Computed values

Q: What does HSE06 hybrid DFT give for S_N in trigonal Sc₃SnCN (space group P-3m1) (1 out of 6)?
A: The density of states within about 0.4 eV of the Fermi level is 0.292 states/eV per atom.

Q: What does r2SCAN meta-GGA give for Fe_Ir in tetragonal ScHfIr₂ (space group P4/mmm) (1 out of 16)?
A: The density of states within about 0.4 eV of the Fermi level is 0.437 states/eV per atom.